Within PBE, orthorhombic ReCrV2B4 [Pmm2, no. 25] is found to have a ρ of 8.72 g cm⁻³, an energy of cohesion of 6.60 eV/atom and a DOS at EF of 0.56 per eV per atom. Within r2SCAN+U, monoclinic CoNa2O3 [C2/m, no. 12] is found to have a ρ of 4.21 g cm⁻³. Within PBE, rhombohedral Co17Zr2 [R-3m, no. 166] is found to have a ρ of 8.53 g cm⁻³, an E_compound − E_competing phases of 21 meV/atom, an energy of cohesion of 5.24 eV/atom and a DOS at EF of 1.08 per eV per atom. Within r2SCAN+U, monoclinic Co3BO6 [P2_1, no. 4] is found to have a ρ of 5.46 g cm⁻³ and an E_compound − E_competing phases of 42 meV/atom. alpha-GeSe [Pnma] was studied in r2SCAN+rVV10, where its ρ equals 5.37 g cm⁻³ and its energy of cohesion equals 3.60 eV/atom. Experiment gives it a density of 5.6 g/cm³ and a cohesive energy of 642 kJ/mol (heats of formation). Within r2SCAN, monoclinic WBaN3 [P2_1/c, no. 14] is found to have a ρ of 7.19 g cm⁻³, an E_compound − E_competing phases of 37 meV/atom and an energy of cohesion of 5.67 eV/atom. tetragonal NbMnN [P4/nmm, no. 129] was studied in r2SCAN, where its ρ equals 7.66 g cm⁻³, its E_compound − E_competing phases equals 85 meV/atom, its energy of cohesion equals 5.62 eV/atom and its DOS at EF equals 0.47 per eV per atom. orthorhombic AlCuK4Te4 [I222, no. 23] was studied in r2SCAN+rVV10, where its ρ equals 3.66 g cm⁻³, its E_compound − E_competing phases equals 12 meV/atom and its energy of cohesion equals 3.13 eV/atom. Au4ICl7 [P1] was studied in r2SCAN, where its ρ equals 5.19 g cm⁻³, its E_compound − E_competing phases equals 10 meV/atom and its energy of cohesion equals 2.35 eV/atom. tetragonal Pd4NaP2 [P4/nmm, no. 129] was studied in r2SCAN+rVV10, where its ρ equals 7.83 g cm⁻³, its E_compound − E_competing phases equals 59 meV/atom, its energy of cohesion equals 4.20 eV/atom and its DOS at EF equals 0.53 per eV per atom. NaSbSe2 [C2/c] was studied in r2SCAN+rVV10, where its ρ equals 4.76 g cm⁻³, its E_compound − E_competing phases equals -55 meV/atom and its energy of cohesion equals 3.08 eV/atom. When NaSbSe2 (β, NaCl type, high-temperature modification, Fm-3m) is measured, the density is 4.68 g/cm³ (directly measured, not X-ray density). tetragonal SnSrBaO4 [I4mm, no. 107] was studied in r2SCAN, where its ρ equals 6.18 g cm⁻³, its E_compound − E_competing phases equals 15 meV/atom and its energy of cohesion equals 5.25 eV/atom.